First-principles data

Within GW (G0W0@HSE06), cubic Xe (space group Im-3m, No. 229) is found to have a threshold energy for strong absorption (10 per micrometer) of 10.26 eV, a R(589 nm) of 3.228 %, a refractive index n (λ = 589 nm) of 1.438, an optical constant k at λ = 589 nm of 0.000, a refractive index n (λ = 193 nm) of 1.528 and an optical constant k at λ = 193 nm of 0.000. Experiment gives Xe (solid, Fm-3m) a refractive index of 1.49 (40 K).
monoclinic AuZnI3 (space group C2/m, No. 12) was studied in r2SCAN+rVV10 (remark: doubtful: the cell's symmetry or starting geometry may have kept it from a lower structure), where its threshold energy for strong absorption (10 per micrometer) equals 2.104 eV, its R(589 nm) equals 23.27 %, its refractive index n (λ = 589 nm) equals 2.773, its optical constant k at λ = 589 nm equals 0.469, its refractive index n (λ = 193 nm) equals 2.108 and its optical constant k at λ = 193 nm equals 1.481.
Within HSE06 hybrid DFT, monoclinic SnGe2Br6 (space group C2/m, No. 12) is found to have a threshold energy for strong absorption (10 per micrometer) of 3.700 eV, a R(589 nm) of 18.73 %, a refractive index n (λ = 589 nm) of 2.526, an optical constant k at λ = 589 nm of 0.000, a refractive index n (λ = 193 nm) of 1.837 and an optical constant k at λ = 193 nm of 2.302.
triclinic Al4B2N2As3P (space group P1, No. 1) was studied in HSE06 hybrid DFT, where its threshold energy for strong absorption (10 per micrometer) equals 3.193 eV, its R(589 nm) equals 25.48 %, its refractive index n (λ = 589 nm) equals 3.038, its optical constant k at λ = 589 nm equals 0.038, its refractive index n (λ = 193 nm) equals 2.741 and its optical constant k at λ = 193 nm equals 2.629.
Within r2SCAN meta-GGA, trigonal Li2AgF3 (space group P-3m1, No. 164) (pressure: 3 GPa) is found to have a threshold energy for strong absorption (10 per micrometer) of 4.356 eV, a R(589 nm) of 7.316 %, a refractive index n (λ = 589 nm) of 1.742, an optical constant k at λ = 589 nm of 0.000, a refractive index n (λ = 193 nm) of 1.629 and an optical constant k at λ = 193 nm of 0.689.
cinnabar-type HgSe ([11-20]–[1-100] shear strain: +3.6%) was studied in evGW@r2SCAN, where its threshold energy for strong absorption (10 per micrometer) equals 2.876 eV, its R(589 nm) equals 30.06 %, its refractive index n (λ = 589 nm) equals 3.421, its optical constant k at λ = 589 nm equals 0.139, its refractive index n (λ = 193 nm) equals 1.453 and its optical constant k at λ = 193 nm equals 2.142. As measured, unstrained HgSe (F-43m) has a refractive index of 3.46 (at 589 nm).
AgGaS2 (space group R3m) was studied in r2SCAN meta-GGA, where its threshold energy for strong absorption (10 per micrometer) equals 2.636 eV, its R(589 nm) equals 28.19 %, its refractive index n (λ = 589 nm) equals 3.248, its optical constant k at λ = 589 nm equals 0.212, its refractive index n (λ = 193 nm) equals 2.486 and its optical constant k at λ = 193 nm equals 1.896. In experiments on AgGaS2 (chalcopyrite, I-42d), the refractive index is 2.4.
Within r2SCAN meta-GGA, rhombohedral MgPb3S3Se (space group R3m, No. 160) (biaxially strained by +1.5% in the (0001) plane) is found to have a threshold energy for strong absorption (10 per micrometer) of 2.357 eV, a R(589 nm) of 38.33 %, a refractive index n (λ = 589 nm) of 4.231, an optical constant k at λ = 589 nm of 0.282, a refractive index n (λ = 193 nm) of 1.150 and an optical constant k at λ = 193 nm of 1.609.
AlAsSiS (space group P3m1) (+1% biaxial strain in the (0001) plane, other dimensions held) was studied in LAK, where its threshold energy for strong absorption (10 per micrometer) equals 3.148 eV, its R(589 nm) equals 23.50 %, its refractive index n (λ = 589 nm) equals 2.882, its optical constant k at λ = 589 nm equals 0.000, its refractive index n (λ = 193 nm) equals 2.451 and its optical constant k at λ = 193 nm equals 1.790.
tetragonal MgCd2Zn2O5 (space group I-4m2, No. 119) (biaxially strained by -1.6% in the (001) plane) was studied in DFT (PBEsol), where its threshold energy for strong absorption (10 per micrometer) equals 2.136 eV, its R(589 nm) equals 14.46 %, its refractive index n (λ = 589 nm) equals 2.097, its optical constant k at λ = 589 nm equals 0.463, its refractive index n (λ = 193 nm) equals 2.020 and its optical constant k at λ = 193 nm equals 0.602.
tetragonal Ca2MgSi2Se7 (space group P-42_1m, No. 113) was studied in vdW-DF2, where its threshold energy for strong absorption (10 per micrometer) equals 3.079 eV, its R(589 nm) equals 21.74 %, its refractive index n (λ = 589 nm) equals 2.747, its optical constant k at λ = 589 nm equals 0.000, its refractive index n (λ = 193 nm) equals 1.945 and its optical constant k at λ = 193 nm equals 1.885.
Within M08-SO, rhombohedral PbTiO3 (space group R-3c, No. 167) is found to have a threshold energy for strong absorption (10 per micrometer) of 7.036 eV, a R(589 nm) of 14.63 %, a refractive index n (λ = 589 nm) of 2.239, an optical constant k at λ = 589 nm of 0.000, a refractive index n (λ = 193 nm) of 2.886 and an optical constant k at λ = 193 nm of 0.016. Experiment gives PbTiO3 (tetragonal, P4mm) a refractive index of 2.75 (at 589 nm).
Within r2SCAN meta-GGA, rhombohedral CsIF6 (space group R-3m, No. 166) is found to have a threshold energy for strong absorption (10 per micrometer) of 4.320 eV, a R(589 nm) of 6.728 %, a refractive index n (λ = 589 nm) of 1.700, an optical constant k at λ = 589 nm of 0.000, a refractive index n (λ = 193 nm) of 1.623 and an optical constant k at λ = 193 nm of 0.000.
Within DFT (PBEsol), orthorhombic CuHg2AlTe4 (space group Pmn2_1, No. 31) (-1% uniaxial strain parallel to [100]) is found to have a threshold energy for strong absorption (10 per micrometer) of 1.706 eV, a R(589 nm) of 41.27 %, a refractive index n (λ = 589 nm) of 4.033, an optical constant k at λ = 589 nm of 1.462, a refractive index n (λ = 193 nm) of 1.343 and an optical constant k at λ = 193 nm of 2.098.
Within DFT (PBEsol), trigonal CaSn2S3 (space group P-3m1, No. 164) is found to have a threshold energy for strong absorption (10 per micrometer) of 1.780 eV, a R(589 nm) of 41.81 %, a refractive index n (λ = 589 nm) of 4.495, an optical constant k at λ = 589 nm of 0.840, a refractive index n (λ = 193 nm) of 1.073 and an optical constant k at λ = 193 nm of 1.946.
orthorhombic Zn2Hg2SSe2Te (space group Amm2, No. 38) (with the lattice vectors of Zn2Cd2SSe2Te) was studied in B1WC (remark: doubtful: the run may have ended in a false, metastable or unconverged electronic or spin state), where its threshold energy for strong absorption (10 per micrometer) equals 2.010 eV, its R(589 nm) equals 30.60 %, its refractive index n (λ = 589 nm) equals 3.361, its optical constant k at λ = 589 nm equals 0.595, its refractive index n (λ = 193 nm) equals 2.008 and its optical constant k at λ = 193 nm equals 1.728.